DFT results

formula & symmetry & functional & remark & result \\
\hline
Ti$_2$HfMoC$_4$ & C2/m & PBEsol & without LO-TO splitting & maximum zone-center phonon frequency (no LO-TO splitting) 715 cm-1 \\
BaAgZn$_6$ & P4/mmm & r2SCAN & - & density of states within about 0.2 eV of the Fermi energy 0.471 states/eV per atom \\